DFT results

Calculations on an atomically thin sheet of ordered Ta₀.₅Nb₁.₅CS₂ with rev-vdW-DF2 (remark: doubtful: it includes the strain energy of another functional's geometry) yield a mixing energy relative to isostructural Nb₂CS₂ and Ta₂CS₂ sheets of -1.822 meV atom⁻¹.